First-principles data

| compound | system | functional | remark | result |
|---|---|---|---|---|
| rutile O<sub>2</sub>Sn | Nb<sub>Sn</sub>–Ga<sub>Sn</sub>, in its lowest form at each charge | DFT-HSE06 | not checked against measurements | lowest principal value of the elastic dipole (positive if it expands the crystal) (charge 0) -11.9 eV; middle principal value of the elastic dipole (positive if it expands the crystal) (charge 0) -10.5 eV; highest principal value of the elastic dipole (positive if it expands the crystal) (charge 0) -4.9 eV |
| low quartz (O<sub>2</sub>Si) | Cu<sub>i</sub>–Hf<sub>Si</sub>, charge +1 | DFT-r2SCAN | such values missed their lab check | initial-state Si 2p binding-energy shift from the perfect crystal (mean over 2 atoms 3.8 Å from the defect's centre) 0.48 eV; initial-state Si 2p binding-energy shift from the perfect crystal (mean over 2 atoms 4.1 Å from the defect's centre, the lower in value of 2 sorts there) 0.97 eV; initial-state Si 2p binding-energy shift from the perfect crystal (one atom 4.1 Å from the defect's centre, the higher in value of 2 sorts there) 1.20 eV; initial-state O 1s binding-energy shift from the perfect crystal (one atom 5.2 Å from the defect's centre) 0.94 eV |